{"compound": "Zr6Ru5Ir", "space_group": "Immm", "method": "r²SCAN", "states at the Fermi level [per eV per atom]": 0.40}
{"compound": "Zr2IrCu", "space_group": "P21/m", "method": "r²SCAN", "states at the Fermi level [per eV per atom]": 0.51}
{"compound": "AuPd2Nb", "space_group": "Pm, no. 6", "method": "r²SCAN", "states at the Fermi level [per eV per atom]": 0.57}
{"compound": "Zr3CSb", "space_group": "Cmcm, no. 63", "method": "r²SCAN", "states at the Fermi level [per eV per atom]": 0.45}
{"compound": "Fe2TiHf", "space_group": "Fm-3m, no. 225", "method": "r²SCAN", "states at the Fermi level [per eV per atom]": 0.16}
{"compound": "WMn2Ge", "space_group": "I4/mmm, no. 139", "method": "r²SCAN", "states at the Fermi level [per eV per atom]": 0.45}
{"compound": "Ag2Au9Ga", "space_group": "P4/mmm", "method": "r²SCAN", "states at the Fermi level [per eV per atom]": 0.28}
{"compound": "SrAg2ZnAl", "space_group": "Imm2", "method": "r²SCAN", "states at the Fermi level [per eV per atom]": 0.38}
{"compound": "CuNiZrHf", "space_group": "Amm2, no. 38", "method": "r²SCAN", "states at the Fermi level [per eV per atom]": 0.73}
{"compound": "IrRuFeGe", "space_group": "F-43m, no. 216", "method": "r²SCAN", "states at the Fermi level [per eV per atom]": 0.54}
{"compound": "IrMn4Mo", "space_group": "F-43m, no. 216", "method": "r²SCAN", "states at the Fermi level [per eV per atom]": 0.75}
{"compound": "ZnAuLa3", "space_group": "Cmcm, no. 63", "method": "r²SCAN", "states at the Fermi level [per eV per atom]": 0.75}
{"compound": "NiPd5Ga2", "space_group": "Pbam", "method": "r²SCAN", "states at the Fermi level [per eV per atom]": 0.48}
{"compound": "PtAgAu2Sn6", "space_group": "P21/c", "method": "r²SCAN", "states at the Fermi level [per eV per atom]": 0.36}
{"compound": "NiPrGe", "space_group": "Pnma, no. 62", "method": "r²SCAN", "states at the Fermi level [per eV per atom]": 0.90}
{"compound": "SbP5", "space_group": "P2_1/m, no. 11", "method": "r²SCAN", "states at the Fermi level [per eV per atom]": 0.10}
{"compound": "CrNb2", "space_group": "I4/mmm, no. 139", "method": "r²SCAN", "states at the Fermi level [per eV per atom]": 0.94}
{"compound": "PdLa2P2", "space_group": "P6_3/mmc, no. 194", "method": "r²SCAN", "states at the Fermi level [per eV per atom]": 0.22}
{"compound": "Ca2MgNiGa6", "space_group": "P-3m1", "method": "r²SCAN", "states at the Fermi level [per eV per atom]": 0.37}
{"compound": "SnIn2Sr2", "space_group": "C2/m, no. 12", "method": "r²SCAN", "states at the Fermi level [per eV per atom]": 0.28}
{"compound": "SnZn2Ca5", "space_group": "I4/mcm, no. 140", "method": "r²SCAN", "states at the Fermi level [per eV per atom]": 0.72}
{"compound": "Al3Fe2Si", "space_group": "Fd-3m, no. 227", "method": "r²SCAN", "states at the Fermi level [per eV per atom]": 0.32}
{"compound": "YMgCu", "space_group": "C2/m", "method": "r²SCAN", "states at the Fermi level [per eV per atom]": 0.71}
{"compound": "AgBa6Se2I3", "space_group": "C2/m, no. 12", "method": "r2SCAN+rVV10", "states at the Fermi level [per eV per atom]": 0.30}
{"compound": "MnGe2", "space_group": "I4/mcm, no. 140", "method": "r²SCAN", "states at the Fermi level [per eV per atom]": 0.46}
{"compound": "SnNiLa", "space_group": "C2/m, no. 12", "method": "r²SCAN", "states at the Fermi level [per eV per atom]": 0.71}
{"compound": "Ga5Pd3Sc2", "space_group": "Cmc2_1, no. 36", "method": "r²SCAN", "states at the Fermi level [per eV per atom]": 0.36}
{"compound": "CuAu", "space_group": "Pmma", "method": "r²SCAN", "states at the Fermi level [per eV per atom]": 0.30}
{"compound": "Ti4Cr2Ge5", "space_group": "Ibam", "method": "r²SCAN", "states at the Fermi level [per eV per atom]": 0.59}
{"compound": "CsPo2O6", "space_group": "Fd-3m, no. 227", "method": "r²SCAN", "states at the Fermi level [per eV per atom]": 0.049}
{"compound": "AlCr4V", "space_group": "P4/mmm, no. 123", "method": "r²SCAN", "states at the Fermi level [per eV per atom]": 0.51}
{"compound": "Ga4Cu2Ca3", "space_group": "C2/m, no. 12", "method": "r²SCAN", "states at the Fermi level [per eV per atom]": 0.42}